Compound  Space group  Case  Functional  Remark  Result
HfZrRuCo  F-43m  (110) surface, 9.0 Å film  DFT-LDA  -  work function 3.94 eV
Sb₂OSSe  C2/m  -  r2SCAN0  -  computed band gap 2.37 eV
ε-trinickel nitride(11-20) surface  -  4.5 Å film  GGA-PBEsol  -  density of states within about 0.2 eV of the Fermi level 1.085 states/eV per atom
trirutile zinc tantalate  -  Ni_Zn, 1 in 4  PBEsol+SOC  -  net spin moment of the cell 1.999 μB; largest spin moment on one atom 1.549 μB; largest orbital moment on one atom, in size 0.156 μB
BaPbHf₂O₆  Amm2  Ga_Pb, 1 in 4  HSE06 hybrid DFT  -  computed widest gap near the Fermi level 1.903 eV; computed gap between filled and empty levels 1.903 eV; net spin moment of the cell 1 μB; largest spin moment on one atom 0.224 μB
CaMg₈Y₃  P3m1  Ti_Y (next to 3 Ca, 12 Mg and 1 Y), 1 in 9  GGA-PBEsol  -  density of states within about 0.4 eV of the Fermi level 1.010 states/eV per atom; spin polarisation near the Fermi level 5.51 %; largest spin moment on one atom 1.836 μB
WIr₇  Fm-3m  neutral Ir_W, 32-atom cell  LAK  -  density of states within about 0.4 eV of the Fermi level 0.772 states/eV per atom
VGe₂ (vanadium digermanide)  P6₂22  (11-20) surface plane, 4.0 Å film  DFT-LDA  -  work function 4.73 eV
MgCuS₂(11-20) surface  P3m1  7.6 Å film  MGGAC  -  density of states within about 0.2 eV of the Fermi level 0.491 states/eV per atom
ordered Cd₀.₅Hg₀.₅S₀.₅Se₀.₅  Pm  Mg_Cd (site 1 of 2), 1 in 8  PET-OMat-S (machine-learned potential)  -  substitution energy -1.36 eV
USbTe  P4/nmm  (100) surface, 10.6 Å film  DFT-LDA  -  density of states within about 0.2 eV of the Fermi level 3.041 states/eV per atom; spin polarisation near the Fermi level 92.23 %; largest spin moment on one atom 2.386 μB
Au3Ag2In  P-6m2  (11-20) surface, 4.4 Å film  r2SCAN meta-GGA  -  surface energy 0.88 J/m2
ZrVO₄  C2/m  F_O (site 2 of 4), 12.5% F  TM  -  net spin moment of the cell 3 μB; largest spin moment on one atom 1.777 μB
ordered PbSnSTe₀.₇₅Se₀.₂₅  Cm  -  r2SCAN+rVV10  doubtful: it includes the strain energy of another functional's geometry  energy of mixing from PbSnSSe and PbSnSTe in the R-3m structure 6.118 meV/atom
TiNbCSn  P-3m1  -  GAM  -  density of states within about 0.4 eV of the Fermi level 0.509 states/eV per atom
lenaite (silver iron disulfide)  -  Pb_Ag, 1 in 16  r2SCAN meta-GGA  doubtful: the moment doesn't fit the electron count, so bands are partly filled on this k-mesh  net spin moment of the cell 0.747 μB; largest spin moment on one atom 3.479 μB
Ga3P2As  C2/m  neutral P vacancy (next to 1 As and 3 Ga), 36-atom cell, from the pure elements  GGA-PBEsol  -  formation energy 2.19 eV
Nb₃MoRu₂  Cmmm  -  GGA-PBEsol  without LO-TO splitting  highest zone-center phonon frequency 254 cm-1
ordered Hf₀.₈Zr₀.₂Co  P4/mmm  -  HISS  -  net magnetic moment 0.49 μB/atom
TiV₂C₂(11-20) surface  R-3m  10.3 Å film  GGA-PBEsol  -  surface energy 3.57 J/m2
SrMnBi2  C2  neutral Bi vacancy (8-fold site), 32-atom cell, from the pure elements  MACE-MPA-0 (machine-learned potential)  -  formation energy 0.72 eV
CaIrPtSi₂(100) surface  P4/nmm  8.2 Å film  r2SCAN meta-GGA  -  mean distance to the nearest neighbour 2.525 Å; distance between the film's outermost nuclei 6.276 Å; shortest distance between two atoms 2.340 Å
K₂NbRuO₆  Fm-3m  -  DFT-LDA  -  density of states within about 0.4 eV of the Fermi level 0.483 states/eV per atom
ScURe₄  P6₃mc  -  HSE06 hybrid DFT  -  computed band gap 0.00 eV